Simulation summary

monoclinic AgSrBrCl2 (P21/m); hybrid DFT (HSE06); computed bandgap 4.24 eV
trigonal AmCs3Sb2O6 (P-3m1); hybrid DFT (HSE06); computed bandgap 2.92 eV